crystal	symmetry	case	theory	migration barrier for Zn by vacancies [eV]
BeZnF4	Cmcm, #63	ion: Zn, by: vacancy, directions: 1	r²SCAN (on a learned potential's structures, which DFT didn't relax again where its forces were small, with any size correction from that potential's own relaxations)	0.59
ilmenite-type ZnGeO3	-	ion: Zn, by: vacancy, directions: 1	r²SCAN (on a learned potential's structures, which DFT didn't relax again where its forces were small, with any size correction from that potential's own relaxations)	0.58